DFT (LDA) gives AlBNAs (space group P3m1) (on the lattice of AlBNP) (remark: doubtful) a density of states within about 0.2 eV of the Fermi level of 0.253 states/eV per atom.
rSCAN predicts that Mn<sub>6</sub>AlSnC<sub>2</sub> (space group P4/mmm) has a density of states within about 0.2 eV of the Fermi level of 0.725 states/eV per atom, a spin polarisation near the Fermi level of -22.63 % and a largest spin moment on one atom of 2.762 μB.
DFT-PBE predicts that Ti<sub>2</sub>AlC MAX phase (space group P6<sub>3</sub>/mmc) (under 9 GPa) has a density of states within about 0.2 eV of the Fermi level of 0.345 states/eV per atom.
DFT-PBE predicts that vacancy-ordered double perovskite Cs<sub>2</sub>MoCl<sub>6</sub> has a density of states within about 0.2 eV of the Fermi level of 0.768 states/eV per atom, a spin polarisation near the Fermi level of 100 %, a shear modulus (Hill average) of 3.53 GPa, a Young's modulus (Hill average) of 9.30 GPa, an elastic constant C11 of 11.45 GPa and an elastic constant C12 of 6.98 GPa.